Calculated properties

interstitial Ti atom close to the interface between SiO₂ and Si(001) (model no. 2), 1.0 Å into the Si from interface 1, bonded to 3 O + 1 Si at charge +2, bonded to 3 O + 1 Si at charge -1
functional: TASK
remark: one site in one model; shallow levels aren't counted
stable charge state at the Si VBM: 1 e
stable charge state at the Si CBM: 0.00 e

P_Si–H complex near the Si(001)/Si₄O₅N₂ interface, in the silicon, 7.7 Å away from interface 1
functional: r²SCAN
remark: one site in one model; shallow levels aren't counted; its depth differs with its charge
stable charge state at the Si VBM: 2 e
stable charge state at the Si CBM: 0.00 e

interstitial Si near the interface of HfO2/SiO2 on Si(001), 1.3 Å into the amorphous HfO2 from interface 2, the first interface of SiO2 with HfO2, bonded to 1 Hf + 3 O at charge +2, bonded to 3 O + 1 Si at charge 0
functional: r²SCAN
remark: one site in one model; shallow levels aren't counted; includes a wider rearrangement of the stack; its depth differs with its charge
stable charge state at the Si VBM: 2 e
stable charge state at the Si CBM: 1 e